Calculated properties

We ran r²SCAN on F at the O position (F_O) in tetragonal BaSr₃Sb₂O (space group No. 107) (site fraction 1/5) and found that its energy of substitution is 0.31 eV.
When Ga substituting for Al in Mg3ZnAl3 (space group P63/m) (1 in 12) is calculated with PET-MAD-S 1.6 (machine-learned potential), the energy of substitution is -0.16 eV.
When Pt at the Al position (Pt_Al) in trigonal Co₂AlSi₂ (space group No. 164) (site fraction 1/6) is calculated with r²SCAN, the energy of substitution is 1.74 eV.
When Y at the La position (Y_La) in tetragonal La₂Rh₂In (space group No. 127) (site fraction 1/12) is calculated with r²SCAN+SOC (remark: doubtful: it includes the strain energy of another functional's geometry), the energy of substitution is -0.02 eV.
When P substituting for C in Ta4GaAlC2 (space group P-6m2) (1 in 8) is calculated with r²SCAN+D3(BJ)-ATM+SOC (remark: doubtful: it includes the strain energy of another functional's geometry), the energy of substitution is 2.46 eV.
When Zn substituting for Al in IrCuAl2 (space group Fm-3m) (1 in 16) is calculated with SG4, the energy of substitution is 0.73 eV.
We ran LDA on Pt at the Ag position (Pt_Ag) in rhombohedral Ba₄Ag₂Ga (space group No. 166) (site fraction 1/8) (remark: doubtful: it includes the strain energy of another functional's geometry) and found that its energy of substitution is -1.25 eV.
We ran r²SCAN on Cs at the K position (Cs_K) in triclinic K₂AuMnBr₆ (space group No. 2) (site fraction 1/6) and found that its energy of substitution is -0.27 eV.
We ran r²SCAN+rVV10 on Al at the Ga position (Al_Ga) in orthorhombic Sr₄GaSi₃ (space group No. 25) (site fraction 1/4) and found that its energy of substitution is 0.50 eV.
When Ni at the Al position (Ni_Al) (4-fold site) in monoclinic La₂PdAl₂ (space group No. 12) (site fraction 1/12) is calculated with PET-OMat-S (machine-learned potential), the energy of substitution is 0.62 eV.
When Hf at the Sr position (Hf_Sr) in orthorhombic Sr₂Pt₃NiAl₄ (space group No. 21) (site fraction 1/6) is calculated with r²SCAN, the energy of substitution is 1.03 eV.
We ran PET-OMat-S (machine-learned potential) on Si at the C position (Si_C) (next to 2 Nb, 3 Ta and 1 Ti) in triclinic Ta₃Nb₂TiC₆ (space group No. 2) (site fraction 1/12) and found that its energy of substitution is 2.94 eV.
We ran HSE on As substituting for Se (site 2 of 2) in Cu2CdSnSSe3 (space group Cm) (1 in 12) (remark: doubtful: it includes the strain energy of another functional's geometry) and found that its energy of substitution is 1.68 eV.
When Pb at the Sb position (Pb_Sb) (next to 3 Cd and 1 Sb) in triclinic Cd₃Tl₂Sb₃ (space group No. 2) (site fraction 1/12) is calculated with vdW-DF-cx (remark: doubtful: it includes the strain energy of another functional's geometry), the energy of substitution is 0.66 eV.
When Si substituting for Ga in Y5Cu4Ga (space group P4/mmm) (1 in 4) is calculated with r²SCAN, the energy of substitution is 0.13 eV.
When Au at the Pd position (Au_Pd) (site 1 of 4) in tetragonal NbPd₉Ag₂ (space group No. 123) (site fraction 1/18) is calculated with optB86b-vdW (remark: doubtful: it includes the strain energy of another functional's geometry), the energy of substitution is 0.38 eV.
When Zr substituting for Ti in La3TiSb5 (space group P63/mcm) (1 in 4) is calculated with GGA-PBEsol, the energy of substitution is -0.48 eV.
We ran r²SCAN on Sr substituting for Cs in Cs2HfBrI5 (space group I4mm) (1 in 8) and found that its energy of substitution is 0.88 eV.
We ran r²SCAN on Lu at the Pt position (Lu_Pt) (site 2 of 3) in tetragonal Pt₃Al (space group No. 127) (site fraction 1/24) and found that its energy of substitution is -1.93 eV.
When Ge at the B position (Ge_B) (site 2 of 2) in monoclinic boron disulfide (space group No. 14) (site fraction 1/8) is calculated with mBEEF (remark: doubtful: it includes the strain energy of another functional's geometry), the energy of substitution is 1.89 eV.
We ran HSE on Ag at the In position (Ag_In) in orthorhombic MgLa₃Pt₂AuIn₂ (space group No. 38) (site fraction 1/8) and found that its energy of substitution is 0.61 eV.
We ran GGA-PBEsol on Hg at the Al position (Hg_Al) (site 2 of 6) in monoclinic GaAl₆NP₆ (space group No. 8) (site fraction 1/18) (remark: doubtful) and found that its energy of substitution is 2.25 eV.
When Li at the Hg position (Li_Hg) in orthorhombic ordered Cd₀.₂₅Hg₀.₂₅Zn₀.₅Se (space group No. 25) (site fraction 1/4) is calculated with GGA-PBEsol, the energy of substitution is -0.96 eV.
We ran GGA-PBEsol on Al at the Zn position (Al_Zn) (site 2 of 3) in monoclinic ordered Mg₀.₃₇₅Cd₀.₂₅Zn₀.₃₇₅Se (space group No. 6) (site fraction 1/6) (remark: doubtful) and found that its energy of substitution is 0.77 eV.